Q: What does HISS give for a near-interface H_i at the InP(001)/pseudomorphic In0.5Ga0.5As interface (7.0 Å from interface 1 on the InP side, binds 1 P when charged +1 and 1 In when charged -1) (remark: one site in one model; one charge is only metastable; its depth differs with its charge; the same calculation in HSE06 missed its lab check)?
A: The (+1/0) charge transition level above the VBM of In0.5Ga0.5As is 1.39 eV and the (+1/-1) charge transition level above the VBM of In0.5Ga0.5As is 1.04 eV.